Calculated properties

1. Au (Fm-3m), in tension along [111], other stresses relaxed: RPBE (remark: past the first instability in r2SCAN) σ_true (tension, ε = 7.5%) 4.17 GPa, σ_true (tension, ε = 10%) 5.08 GPa, σ_true (tension, ε = 12.5%) 5.61 GPa, σ_true (tension, ε = 15%) 5.83 GPa, σ_true (tension, ε = 17.5%) 5.72 GPa, σ_true (tension, ε = 20%) 5.05 GPa
2. amorphous gallium zinc oxide with an atomic Ga:Zn ratio of 5:1, Ga atom (bonded to 5 O; 3.42 Å from the defect) at an O vacancy holding one H (charge -1; as H on metal; the missing O was bonded to 3 Ga; nearest metals Ga at 1.5 Å, Ga at 1.7 Å, Ga at 2.1 Å, Ga at 3.2 Å and Ga at 3.4 Å): r2SCAN (remark: such values missed their lab check; a learned potential made the glass; metals trap two of the electrons, and in HSE06 such forms are almost never as stable as charge +1) ⁷¹Ga quadrupolar coupling constant C_Q 12.0 MHz, asymmetry parameter of the nuclear quadrupole interaction 0.41
3. 4H-SiC (P63mc), substitutional P on the C site neighboring substitutional F on the C site, 4H polytype, charge 0, on the C site with 4 Si at 1.89 Å, atom: Si with 2 C at 1.88 to 2.06 Å, 1 F at 2.16 Å, 1 P at 2.27 Å and 1 Si at 2.38 Å, 2.2 Å from the defect: HSE06 ΔSCF on r2SCAN geometries (remark: such values missed their lab check; the frozen core may make Si's shifts 10 to 20% too large) Si 2p XPS chemical shift vs. the equivalent site in the defect-free crystal -0.64 eV, ΔEB(Si 2p) relative to the perfect-crystal Si site average -0.63 eV
4. amorphous InGaZnO_x (In/Ga/Zn molar ratio 2/1/3), O atom (bonded to 4 In; 3.38 Å from the defect) at interstitial H (charge -1; as a hydroxyl; nearest metals Zn at 2.5 Å, Zn at 2.6 Å, In at 2.7 Å, In at 2.9 Å and Zn at 2.9 Å): r2SCAN (remark: not checked against measurements; a learned potential made the glass; it may ionize in a larger cell; metals trap two of the electrons, and in HSE06 such forms are almost never as stable as charge +1; without the cell's charged background, about 0.2 eV higher per unit of positive charge; with the core hole its sign may differ) O 1s binding energy shift in the initial-state approximation, relative to the O mean in the pristine film 0.20 eV, initial-state O 1s core-level shift (CLS) from the same atom's binding energy in the pristine structure 0.03 eV